Compound  Symmetry  lab value  Theory  Calculated band gap [eV]
Cs₂O₈S₂  C2/m  -  DFT-HSE06  6.3
NaSe₆Th₂  Pmm2  -  r2SCAN+rVV10  0.0
F₂O₃Te₂  Pmn2₁  -  G0W0 with spin-orbit coupling  5.8
Mg3TeO6  R-3  -  DD-r2SCANH with spin-orbit coupling  7.0
AsBr₃Mg₃ perovskite  -  -  DD-RSH-CAM with spin-orbit coupling  2.7
GaS₃Y  R3m  -  G0W0 with spin-orbit coupling  2.2
ZnHf(CN2)3  P-6c2  -  DD-r2SCANH with spin-orbit coupling  4.3
TeO2  I41/a  TeO2 (amorphous): optical gap 3.79 eV (bulk glass)  DD-r2SCANH with spin-orbit coupling  4.7
K₂S₃  Cmc2₁  -  DD-r2SCANH  3.3
Mg2NbBO6  Pnma  -  DFT-HSE06  5.3
BiIMgSe₂  C2/m  -  DD-r2SCANH with spin-orbit coupling  2.0
CuI₃Si₂  P3̄m1  -  HSE06+D3  1.4